Calculated properties

Within PBE+D3(BJ), a neutral selenium vacancy defect (site 3 of 4) in MoW₃Se₈ (space group No. 187) (36-site supercell) is found to have an average outward displacement of the defect's nearest neighbors of -0.079 Å and a maximum host-atom displacement Δr_max of 0.089 Å.
Within PBE, neutral antisite chromium on the tungsten sublattice (next to 1 C and 4 N) in Cr₂W₂CN (space group No. 99) (24-site supercell) is found to have an average outward displacement of the defect's nearest neighbors of -0.028 Å and a maximum host-atom displacement Δr_max of 0.047 Å.